Computed values

Calculations on the reaction Mo(CO)6 → Mo(CO)6* (between the inhibitors) at a full inhibitor layer of butylamine (bound by BuNH2 → C4H10N* + ½ H2; 5.9 per nm²), less one molecule per cell, on Mo (110), bare (in-plane cell area 1.54 nm²) with rev-vdW-DF2//r2SCAN+rVV10 (remark: not checked against measurements; the top may be a constrained point on the way into the layer) yield an apparent activation energy relative to the separated reactants of 1.46 eV.
Calculations on an O atom (bonded to 1 In and 2 Ga at 1.87 to 2.10 Å) in indium gallium oxide (amorphous, 3 In per 1 Ga) (defect-free, melt-quenched sample 2) with r2SCAN with semicore states (remark: such values missed their lab check; a learned potential made the glass) yield a nuclear quadrupole coupling constant C_Q of ¹⁷O of 5.90 MHz.
With DFT-r2SCAN, we obtain for a Zn atom (bonded to 4 O at 1.92 to 2.01 Å) in indium zinc oxide (amorphous, 1 In per 3 Zn) (defect-free, melt-quenched sample 1) (remark: such values missed their lab check; a learned potential made the glass; the sign means little, as η is near 1) a C_Q (e²qQ/h) of ⁶⁷Zn of -10.8 MHz and a quadrupolar asymmetry of 0.98.
Calculations on one Kr atom in HfSiO4 (amorphous) (single-cell bottleneck in a ring containing 3 hafnium, 4 silicon and 7 oxygen atoms, center-to-nearest-atom distance 1.94 Å in the pristine glass, closest approach 2.53 Å between Kr and O) with transition-state theory on r2SCAN+rVV10 (remark: not checked against measurements; a learned potential made the glass; bonds of the glass change; uncertain by an order of magnitude or more; a real film may be far more permeable) yield a log10 permeability coefficient (mol m⁻¹ s⁻¹ Pa⁻¹) for that cell at 25 °C, dilute gas of -59.6, a log10 permeability coefficient (mol m⁻¹ s⁻¹ Pa⁻¹) for that cell at 200 °C, dilute gas of -42.9, a log10 permeability coefficient (mol m⁻¹ s⁻¹ Pa⁻¹) for that cell at 400 °C, dilute gas of -34.4 and a log10 permeability coefficient (mol m⁻¹ s⁻¹ Pa⁻¹) for that cell at 900 °C, dilute gas of -25.8.